Calculated properties

| compound | symmetry | system | method | remark | result |
|---|---|---|---|---|---|
| ZnTaNi2 | P4/mmm | - | mBEEF | doubtful | ⟨v_F⟩ 4.197 10⁵ m/s |
| CdHg₃Mg₄S₂Se₆ | Cm | +2% uniaxial strain along [010], other dimensions held | PET-MAD-S 1.6 (machine-learned potential) | - | E(ε) − E(0) 2.344 meV per atom; uniaxial stress (tension positive) 1.383 GPa |